Ca3H5Cl [Cmcm, orthorhombic] | r²SCAN shifted to the HSE06 gap | refractive index at long wavelengths: 1.94 | electronic permittivity: 3.77 | refractive index at 589 nm: 2.01 | birefringence at long wavelengths: 0.024 | birefringence at 589 nm: 0.032 | Abbe number: 18